Simulation summary

r²SCAN predicts that CdSe (space group No. 186) (wurtzite structure, in tension along [10-10], other stresses relaxed) has a separation of the cadmium–selenium neighbours most extended by the load at 21.2% applied tensile strain of 3.062 Å and a separation of the cadmium–selenium neighbours most extended by the load at 22.5% applied tensile strain of 3.587 Å.